At the PET-OMat-S (machine-learned potential) level, CoNiB₂(0 1 0) in Amm2, #38 (8.8 Å film) shows a surface energy γ of 2.7 J/m^2. According to AM05, TiVO₄(0 1 0) in Cmmm, #65 (6.5 Å film) (remark: doubtful: it includes the strain energy of another functional's geometry) has a surface energy γ of 0.3 J/m^2. At the GGA-PBE level, ZnAlCrS₄ in Imma, #74 shows a max. atomic spin moment ms of 2.659 μ_B and an alloy formation enthalpy from the I41/amd parent compounds ZnCr₂S₄ and ZnAl₂S₄ of -3.930 meV atom⁻¹. At the r2SCAN meta-GGA level, TaW₂MoN₄(11-20) in P3m1, #156 (5.7 Å film) shows a computed bandgap energy of 0.0 eV. At the GGA-PBEsol level, AgCrTiS₄ in Imma, #74 shows a max. atomic spin moment ms of 2.755 μ_B. According to r2SCAN meta-GGA, the In_Ge defect in ordered ThSi₀.₅Ge₀.₅O₄ in I-4m2, #119 (1 in 4) has a cell parameter a of 7.225 angstrom, a lattice constant c of 6.525 angstrom, an average of the 4 shortest interatomic distances from the doping site of 2.011 angstrom and a per-atom volume change ΔV/V0 of 1.776 %. According to GGA-PBE, Sb substituting for Ge in Mg4SnGe in P4/mmm (1 in 4) (remark: doubtful: it includes the strain energy of another functional's geometry) has a substitution energy E_sub of -0.1 eV. According to GGA-PBE, the neutral Cu_Si defect (10-fold site) in CoCuSi₄ in R-3m, #166 (24-atom cell, from the pure elements) has a ΔEf of 0.4 eV. At the PET-OMat-S (machine-learned potential) level, ordered Sn₀.₅GeSi₃.₅C in Cm, #8 shows a formation enthalpy of 0.3 eV/atom. At the LAK level, ordered Ta₀.₅Nb₀.₅MoAs₄ in P1, #1 (remark: doubtful: it includes the strain energy of another functional's geometry) shows an alloy formation enthalpy from the Cm parent compounds NbMoAs₄ and TaMoAs₄ of -0.236 meV atom⁻¹. According to GGA-PBE, a (1 0 0)-oriented surface of zhangpeishanite (BaFCl) (8.7 Å film) has an IP of 6.3 eV. According to MACE-MPA-0 (machine-learned potential), a freestanding sheet of SnPtSe₂S₂ has a formation enthalpy of -0.4 eV/atom.